With PBEsol, we obtain for a neutral Ag vacancy in MgPtPdAg (Pmmm) (32-atom cell) an average DOS within approximately ±0.4 eV of the Fermi level of 0.448 states/eV per atom.

With r²SCAN, we obtain for a neutral interstitial oxygen atom (Oᵢ) in Ga₄Al₄N₇As (Cm) (32 atoms per supercell) an average DOS within approximately ±0.4 eV of the Fermi level of 0.001 states/eV per atom.

Calculations on ZrNbMn4 (F-43m) with r²SCAN yield an average DOS within approximately ±0.4 eV of the Fermi level of 0.868 states/eV per atom, a spin polarization near EF of 23.39 % and a highest spin moment of any atom of 2.017 μ_B.

Calculations on a neutral Mn-on-Li antisite (site 1 of 2) in Li2MnZrSe4 (P2/m) (32-atom cell) with LDA (remark: not the ground state) yield an average DOS within approximately ±0.4 eV of the Fermi level of 0.239 states/eV per atom, a spin polarization near EF of 5.13 %, a total magnetization of the cell of 24.16 μ_B and a highest spin moment of any atom of 4.426 μ_B.

With LDA, we obtain for a neutral copper-on-zirconium antisite (Cu(Zr)) in ordered Zr₀.₅Ti₀.₅CuSi₂ (P4mm) (32 atoms per supercell) an average DOS within approximately ±0.4 eV of the Fermi level of 0.372 states/eV per atom.

Calculations on Au5In3 (Cmcm) with r²SCAN yield an average DOS within approximately ±0.4 eV of the Fermi level of 0.311 states/eV per atom.

With HSE06, we obtain for a neutral molybdenum-site vacancy (V(Mo)) (3-fold site) in Nb₂MoAlC₂ (P3m1) (48 atoms per supercell) an average DOS within approximately ±0.4 eV of the Fermi level of 0.308 states/eV per atom.

With r²SCAN, we obtain for Sc substituting for Zr (next to 2 Ni and 10 Si) in Zr2NiSi3 (Fmmm) (1 in 8) an average DOS within approximately ±0.4 eV of the Fermi level of 0.293 states/eV per atom.

With HSE06, we obtain for a lithium dopant on a gold site (Li(Au)) in La₃Au₂Ag₃ (P31m) (1/6 substitution) an average DOS within approximately ±0.4 eV of the Fermi level of 0.652 states/eV per atom.

With HSEsol, we obtain for a selenium dopant on a phosphorus site (Se(P)) in ordered InP₀.₅Sb₀.₅ (P3m1) (1/9 substitution) an average DOS within approximately ±0.4 eV of the Fermi level of 0.121 states/eV per atom.

Calculations on a neutral antimony-site vacancy (V(Sb)) in CrPt₆Sb (P4/mmm) (32 atoms per supercell) with PBEsol yield an average DOS within approximately ±0.4 eV of the Fermi level of 1.033 states/eV per atom, a spin polarization near EF of 44.47 % and a highest spin moment of any atom of 2.772 μ_B.

Calculations on a cerium dopant on a lanthanum site (Ce(La)) in SrLaIr (P3m1) (1/9 substitution) with PBEsol yield an average DOS within approximately ±0.4 eV of the Fermi level of 0.942 states/eV per atom.